HISS predicts that an O vacancy with added OH near the interface of SiO2 on Si0.75Ge0.25(001) strained to Si (0.3 Å into the Si0.75Ge0.25 from interface 1) (remark: one site in one model; one charge is only metastable; a lower structure may be missing; the same calculation in HSE06 missed its lab check) has a Fermi level position above the Si$_{0.75}$Ge$_{0.25}$ VBM where the stable charge state changes between +1 and -1 of 1.39 eV.
DFT (r2SCAN) gives N on Si's site near the interface of pseudomorphic Si0.75Ge0.25 on Si(001) (0.3 Å into the Si from interface 1, at a site bonded to 4 Si) (remark: one site in one model; one charge is only metastable; the same calculation in HSE06 missed its lab check) a Fermi level position above the Si$_{0.75}$Ge$_{0.25}$ VBM where the stable charge state changes between +1 and 0 of -0.14 eV.